Computed values

1. Ru(0001) (bare) against a-Si$_{3}$N$_{4}$ terminated by NH$_{2}$ at 4.3 per nm² and NH at 4.3 per nm², initial uptake of bis(ethylcyclopentadienyl)ruthenium after the inhibitor benzaldehyde (100 Pa; a full layer wherever it stays), at 10 Pa precursor: transition-state theory on optB88-vdW//r²SCAN+rVV10 (no better than guessing on published processes) (remark: r2SCAN+rVV10 missed its lab check on sticking probabilities; first steps on ideal surfaces, not a film's selectivity; one patch of a glass that a learned potential made; the slab has a lower form; this approach missed its lab check on selectivity; uptake on Ru(0001) is rough; uptake on Si3N4 is rough) log10 of the Ru(0001)/Si$_{3}$N$_{4}$ uptake rate ratio at 150 °C 5.3, log10 of the Ru(0001)/Si$_{3}$N$_{4}$ uptake rate ratio at 250 °C 4.3, log10 of the Ru(0001)/Si$_{3}$N$_{4}$ uptake rate ratio at 350 °C 3.6